Computed values

Calculations on Fe(110)/N-terminated TaN(0001) (tungsten carbide structure) with r2SCAN+rVV10 yield a work of interfacial separation per unit area of 4.89 J/m2, a min(W_sep, 2γ_metal) of 4.89 J/m2, an equilibrium wetting angle θeq of 44 deg and a vertical distance across the interface of 1.53 Å. Calculations on a CaZrO3(010)/MoN(10-10) junction with r2SCAN+rVV10 (remark: this method missed its lab check) yield a film electronic permittivity (out-of-plane) of 4.23. With r2SCAN+rVV10, we obtain for P-62m CaAgP(10-10) on Pnma MoO3(100) an interface separation energy of 1.32 J/m2, a minimum atom–atom distance between film and substrate of 1.68 Å and a dipole potential step across the interface of -3.70 eV. Calculations on Ga2AsP(110) covered by Mo with r2SCAN with HSE06 band edges (remark: this method failed a lab check: a barrier's change between two contacts on one III–V crystal; this method failed a lab check: a barrier's change between two nitrides or other such compounds on Si or Ge) yield an electron barrier height of 0.88 eV and a hole barrier height of 0.93 eV.